Computed values

Calculations on thermal ALD of NbSi2 on Si-terminated NbSi2(10-12) from NbI5, then SiH4, then H2 (doses: 10 Pa for 2 s then 100 Pa for 10 s then 100 Pa for 10 s, with 5 s purges) with a mean-field microkinetic model on r²SCAN+rVV10//rev-vdW-DF2 (worse than guessing on published processes) (remark: this model missed its lab check; saturation is unsure, as dense layers rebuild the surface; etching; that may be false, as this functional puts deposition too far uphill; the amount may depend on the film's assumed reach) yield a net per-cycle Nb growth at 200 °C of -5.0 atoms/nm², a net per-cycle Si growth at 200 °C of -10 atoms/nm², a net per-cycle Nb growth at 300 °C of -5.0 atoms/nm², a net per-cycle Si growth at 300 °C of -10 atoms/nm², a net per-cycle Nb growth at 400 °C of -5.0 atoms/nm² and a net per-cycle Si growth at 400 °C of -10 atoms/nm².